At the CCSD(T)//ωB97X-D3(BJ) level, the formation of the OsOF2⁺/O⁻ ion pair in electron collisions with free OsO2F2 molecules (remark: not checked against measurements; some of this molecule's thresholds have a large triples correction) shows a reaction threshold energy from thermochemistry at 0 K of 13.19 eV.
According to PBE0-D3(BJ)//ωB97X-D3(BJ), dissociative ionization of gas-phase YOF by electron impact to give YF⁺ + O + 2e⁻ (remark: not checked against measurements) has a reaction threshold energy from thermochemistry at 0 K of 12.70 eV.
At the r2SCAN-D4//ωB97X-D3(BJ) level, the gas-phase dissociative ionization e⁻ + SiMe3(NC4H8) → SiMe2(NC4H8) + CH3⁺ + 2 e⁻ (ligand: pyrrolidino) (remark: not checked against measurements) shows a reaction threshold energy from thermochemistry at 0 K of 13.69 eV.
At the r2SCAN-D4//ωB97X-D3(BJ) level, dissociative ionization of gas-phase OsOCl4 by electron impact to give OsCl4⁺ + O + 2e⁻ (remark: not checked against measurements) shows a reaction threshold energy from thermochemistry at 0 K of 13.63 eV.
At the B2GP-PLYP-D3(BJ)//ωB97X-D3(BJ) level, gas-phase negative ion formation via e⁻ + HOI → IO + H⁻ (remark: not checked against measurements) shows a reaction threshold energy from thermochemistry at 0 K of 3.64 eV.
According to B2GP-PLYP-D3(BJ)//ωB97X-D3(BJ), gas-phase negative ion formation via e⁻ + IrF(NH2) → Ir(NH2) + F⁻ (remark: not checked against measurements; a ground state's spin is unsure; spin-contaminated) has a reaction threshold energy from thermochemistry at 0 K of 1.27 eV.
At the B2GP-PLYP-D3(BJ)//ωB97X-D3(BJ) level, the gas-phase dissociative ionization e⁻ + VO(OiPr)3 → VO(OiPr)2⁺ + OiPr + 2 e⁻ (remark: not checked against measurements) shows a reaction threshold energy from thermochemistry at 0 K of 11.38 eV.
At the r2SCAN-D4//ωB97X-D3(BJ) level, the gas-phase dissociative electron attachment e⁻ + InH(NMe2)2 → InH(NMe2)⁻ + NMe2 (remark: not checked against measurements) shows a reaction threshold energy from thermochemistry at 0 K of 0.58 eV.
According to B2GP-PLYP-D3(BJ)//ωB97X-D3(BJ), gas-phase dissociative attachment (e + AsH2(NCO) → NCO + AsH2⁻) (remark: not checked against measurements) has a reaction threshold energy from thermochemistry at 0 K of 2.14 eV.
According to CCSD(T)//ωB97X-D3(BJ), the formation of the ZnF⁺/NH2⁻ ion pair in electron collisions with free ZnF(NH2) molecules (remark: not checked against measurements) has a reaction threshold energy from thermochemistry at 0 K of 12.24 eV.
At the r2SCAN-D4//ωB97X-D3(BJ) level, the gas-phase dissociative ionization e⁻ + Ru(CO)(PMe3) → Ru(CO) + PMe3⁺ + 2 e⁻ (remark: not checked against measurements; a ground state's spin is unsure) shows a reaction threshold energy from thermochemistry at 0 K of 9.45 eV.
According to ωB97M-V//ωB97X-D3(BJ), the gas-phase dissociative electron attachment e⁻ + Cu(NH3) → Cu⁻ + NH3 (remark: not checked against measurements) has a reaction threshold energy from thermochemistry at 0 K of -0.57 eV.